Computed values

r2SCAN meta-GGA predicts that an additional He atom in a-Ti35Si22N43 (mean over cells) (remark: not checked against measurements; a learned potential made the glass) has a zero-point correction to the activation energy of permeation (from He gas) of 0.08 eV.
r2SCAN meta-GGA gives an additional F atom in a-Ta50N32O18 (mean over cells) (remark: not checked against measurements; a cell of the glass isn't fully settled; the settled glass's own saddles weren't calculated, which makes the barrier unsure; a learned potential made the glass) a zero-point vibrational energy correction to the activation energy of permeation, with respect to F2 gas of 0.02 eV.